ordered MgSnAs1.5P0.5 [#5], Na in an interstitial position
functional: r²SCAN+rVV10
ΔV on adding one Na atom: 21.8 Å^3
difference in total cell magnetic moment (with minus without one interstitial Na atom): 0.00 μB

ZrGd2O5 [#63], Na in an interstitial position
functional: r2SCAN
ΔV on adding one Na atom: 4.4 Å^3
difference in total cell magnetic moment (with minus without one interstitial Na atom): 0.00 μB

Ba4(CN2)N2 [Pnma], interstitial Na
functional: r2SCAN
ΔV on adding one Na atom: 59.8 Å^3
difference in total cell magnetic moment (with minus without one interstitial Na atom): 0.00 μB

ordered Mg0.8Cd0.2Te [#156], Na in an interstitial position
functional: r²SCAN+rVV10
ΔV on adding one Na atom: 19.5 Å^3
difference in total cell magnetic moment (with minus without one interstitial Na atom): 0.00 μB